1. ordered Zn0.25Cd0.75Sb2 (space group P1): PBEsol+D3(BJ) (remark: doubtful: it includes the strain energy of another functional's geometry) energy of mixing from ZnSb2 and CdSb2 in the Pna21 structure 4.489 meV/atom